| Compound | Space group | Method | Remark | Energy of mixing from ScAlO3 and YAlO3 in the Pnma structure [meV/atom] |
|---|---|---|---|---|
| Al2 O6 Sc1 Y1 | No. 31 | LDA | doubtful: it includes the strain energy of another functional's geometry | 14.43 |